Computed values

With r2SCAN, we obtain for a Zn atom (bonded to 4 O; 3.52 Å from the defect) at an O vacancy holding one H (charge +1; as H on metal; the missing O was bonded to 1 In and 2 Ga; nearest metals Ga at 1.7 Å, In at 2.2 Å, Ga at 2.5 Å, Zn at 3.0 Å and Ga at 3.5 Å) in amorphous InGaZnO4 of low density (5.53 g/cm³) (remark: such values missed their lab check; a learned potential made the glass) a C_Q (e²qQ/h) of ⁶⁷Zn of -14.9 MHz and an EFG asymmetry parameter η of 0.38.
Calculations on a Zn atom (bonded to 4 O at 1.87 to 2.13 Å) in a-InGaZnO (In:Ga:Zn = 1:3:2) (pristine, quenched model 3) with r2SCAN (remark: such values missed their lab check; a learned potential made the glass) yield a C_Q (e²qQ/h) of ⁶⁷Zn of 29.1 MHz and an EFG asymmetry parameter η of 0.79.
Calculations on a Zn atom (bonded to 4 O; 3.14 Å from the defect) at an O vacancy (charge +2; the missing O was bonded to 2 Ga and 2 Zn; nearest metals Zn at 2.4 Å, Ga at 2.4 Å, Zn at 2.5 Å, Ga at 3.0 Å and Zn at 3.1 Å) in a-InGaZnO (In:Ga:Zn = 1:3:6) with LAK on r²SCAN geometries (remark: such values missed their lab check; a learned potential made the glass) yield a C_Q (e²qQ/h) of ⁶⁷Zn of -24.1 MHz.